First-principles data

According to PET-OMat-S (machine-learned potential), Al3CuCoRh (Amm2) has a lowest q = 0 optical phonon frequency ν_opt (minus sign if imaginary) of 78.48 1/cm. According to PET-MAD-S 1.6 (machine-learned potential), In3AlGa2P6 (Cm) has a volume of 22.9 Å^3/atom. At the PBEsol level, the (010) ThK4O4 surface (C2/m) (thickness t = 5.6 Å) shows a VBM depth below vacuum of 2.25 eV. At the optB86b-vdW level, Zr substituting for Hf in Hf2CrB6 (P-31m) (1 in 6) shows a N(E) within ~0.4 eV of E_F of 0.276 states/eV per atom, a spin polarisation near the Fermi level of 41.93 %, a net magnetic moment of the simulation cell (spin only) of 5.886 μ_B and a largest single-site spin moment (m_max) of 1.908 μ_B. At the PBEsol level, the (010) Ga2Sc3N5 surface (Immm) (thickness t = 6.7 Å) shows a calculated energy gap of 0.85 eV. At the SOGGA level, a Pd substitutional on Ni (Pd(Ni)) (6-fold site) in Ni4YbB (P6/mmm) (1 in every 24 substituted) (remark: doubtful: it includes the strain energy of another functional's geometry) shows a substitution energy of -0.43 eV. According to HISS, the (10-10) RuCrMo2N4 surface (P-3m1) (thickness t = 9.7 Å) (remark: doubtful) has a vacuum work function of 5.00 eV. At the r²SCAN level, Mg8Zn2S8TeSe (Cm) shows a volume of 23.2 Å^3/atom. At the r²SCAN+rVV10 level, a Pb substitutional on Sn (Pb(Sn)) in SnFeNb6 (Pm-3) (1 in every 4 substituted) (remark: doubtful: the cells may be in different spin or electronic states, so their differences needn't come from the stated change) shows a N(E) within ~0.4 eV of E_F of 0.918 states/eV per atom. According to PBEsol, BiSn2Ga (I-42d) has a formation energy per atom of 0.07 eV atom⁻¹. At the r²SCAN level, a neutral missing Mg atom (V(Mg)) in Sn2Ir2Mg (Pmmn) (30-atom supercell) shows a N(E) within ~0.4 eV of E_F of 0.395 states/eV per atom. According to HSE06, Pb3SnMgSe5 (Cm) has a ρ of 7.047 g cm⁻³, an average nearest-neighbor distance of 2.866 Å, a lattice parameter along the a axis of 14.17 Å, a b lattice parameter of 4.242 Å, a c lattice constant of 10.45 Å and an angle β between the conventional lattice vectors a and c of 119.5 degrees. According to HSE06, neutral C in an interstitial position (C(i)) in GaZn3Ag12 (P4/mmm) (32-atom supercell, elemental reference states) (remark: doubtful: it includes the strain energy of another functional's geometry) has a formation energy E_f of 3.59 eV. According to PBEsol, a Ba substitutional on La (Ba(La)) in monoclinic TaLaO4 (1 in every 4 substituted) has a substitution energy of 4.24 eV. At the BLYP level, the (001) surface of AuBiAs (P213) (6.6 Å film) (remark: doubtful: it includes the strain energy of another functional's geometry) shows a surface formation energy of 0.07 J m-2. At the PET-MAD-S 1.6 (machine-learned potential) level, a neutral missing Cd atom (V(Cd)) in pyrite-type CdSe2 (24-site supercell, μ_Se at the Se-rich limit) shows a formation energy E_f of 1.04 eV. At the HSE06 level, a Sn substitutional on Se (Sn(Se)) (next to 2 Cu and 2 Ge) in orthorhombic Cu2GeSe3 (1 in every 15 substituted) shows a N(E) within ~0.4 eV of E_F of 0.075 states/eV per atom. At the MS0 level, the (010) Ga5Rh6Sc surface (Cmmm) (thickness t = 19.2 Å) shows a vacuum work function of 4.95 eV. According to rev-vdW-DF2, a nanosheet of SnPS3 (R-3) (layer count 1) has a m_h* (harmonic average over directions) of 0.475 m0. According to r²SCAN, Zn2Pd5Mg (I4/mmm) has a lattice parameter along the a axis of 4.111 Å and a c lattice constant of 13.81 Å. According to PBEsol, the (110) IrAsTe surface (P21/c) (thickness t = 13.1 Å) has a calculated energy gap of 0.00 eV. According to HSE06, a C substitutional on S (C(S)) (site 3 of 3) in wurtzite-stannite HgCu2SiS4 (12.5% C-doped) has a calculated widest gap in the density of states around E_F of 0.936 eV and a calculated E_LUMO − E_HOMO of 0.936 eV. At the r²SCAN+D3(BJ) level, TeSePtS6 (Cm) (remark: doubtful: the cell and its end members may not have kept one structure) shows a ΔH_mix relative to Te2PtS6 (C2/m) and Se2PtS6 (C2/m) of 13.07 meV per atom. At the SG4 level, a neutral Li self-interstitial (Li(i)) in SnLiS2 (R-3m) (28-atom supercell, elemental reference states) shows a formation energy E_f of -0.76 eV.